Computed values

When a free-standing (100) film of 8 cation layers cut from polar orthorhombic (Pca21) HfO2 (polar axis c, in-plane lattice relaxed, with areas as cut, bare) is calculated with one-shot HSE06 on r²SCAN+rVV10 orbitals and geometries (remark: not checked against measurements), the surface energy (mean of both faces) is 1.36 J/m2, the total energy relative to the bulk m-phase (P21/c) is 340.6 meV per cation and the polymorph energy of the bulk from which the slab was cut, measured from the monoclinic (P21/c) bulk is 71.9 meV per cation.